DFT results

compound; symmetry; case; theory; result; observed
Al₂NP; #160; 2.5 GPa; PBEsol+D3(BJ); volume 14 Å³/atom; -
AgSiF₆; #2; -; HSE06; computed band gap 0.0 eV; -
WPd₂Ag; #123; -; PBEsol; bulk modulus 198 GPa; -
Li₃PO₄; #164; -; PBEsol; computed smallest direct gap 5.608 eV; Li3PO4 (γ, Pnma): band gap = 8.0 eV (single crystal)